First-principles data

Crystal  Symmetry  Functional  Remark  Result
BaAgZrF7  Pnma, No. 62  r2SCAN  -  volume 15 Å³/atom
Mn5SnO8  P1, No. 1  r2SCAN+U  -  formation energy -1.9 eV/atom
FrIrCl6  R-3m  HSE06  -  calculated least direct gap 0.94 eV
CaPdAl  Pnma  r2SCAN  -  colour CIELAB (L*) 81; colour CIELAB (a*) 4; colour CIELAB (b*) -1; colour CIELAB (C*) 5
CsRbPb2As2  P3m1, No. 156  r2SCAN+rVV10  -  nearest neighbours (Pb–As) 2.83 Å; nearest neighbours (Rb–As) 3.36 Å; nearest neighbours (Cs–As) 3.48 Å
Mn2FeAl3  P4/mmm  r2SCAN  -  electrons per atom (filled shells, Mn 3d) 5.9; band centre from the Fermi level (filled shells, Mn 3d) -2.36 eV; electrons per atom (filled shells, Fe 3d) 6.8; band centre from the Fermi level (filled shells, Fe 3d) -2.91 eV; electrons per atom (filled shells, Al 3p) 2.5; band centre from the Fermi level (filled shells, Al 3p) -4.01 eV
Pr2Ni2In  P4/mbm, No. 127  r2SCAN  -  elastic constant (C11) 101 GPa; elastic constant (C12) 57.8 GPa; elastic constant (C13) 61.4 GPa; elastic constant (C33) 102 GPa; elastic constant (C44) 42.4 GPa; elastic constant (C66) 38.4 GPa
Ca4TcN5  I4, No. 79  r2SCAN  -  volume 14 Å³/atom
Ca6Mg2Ir  Fm-3m  r2SCAN  -  unscreened plasma energy of free electrons 3.39 eV; lowest plasmon 9.64 eV; plasmonic quality −ε1/ε2 at 633 nm 1.5; sunlight absorbed by an opaque piece 29 %; daylight through a 10 nm film 56 %; mean interband ε2 from 800 to 2500 nm 32
Sc3NiIr2  P4/mmm, No. 123  r2SCAN  -  nearest neighbours (Sc–Ni) 2.74 Å; nearest neighbours (Sc–Ir) 2.77 Å
GdH2Cl  R-3m  HSE06  -  calculated least direct gap 2.87 eV
PdCuSi  P4/nmm  r2SCAN  -  volume 13 Å³/atom
CaIrPdSi2  I-4m2, No. 119  r2SCAN  -  field gradient Vzz (Ca) -1.23 ×10²¹ V/m²; field gradient's asymmetry (Ca) 0.00; quadrupole coupling size (Ca) 1.21 MHz; highest NQR line (Ca) 0.260 MHz; field gradient Vzz (Pd) 1.81 ×10²¹ V/m²; field gradient's asymmetry (Pd) 0.00
Na2CaPuBr8  P2/m, No. 10  r2SCAN+rVV10  -  calculated band gap 0.6 eV
Pr2TeS2  P-3m1, No. 164  HSE06  4f levels left out  calculated band gap 2.4 eV
HfNiAl2  Cmcm, No. 63  r2SCAN  -  calculated band gap with spin-orbit coupling 0.00 eV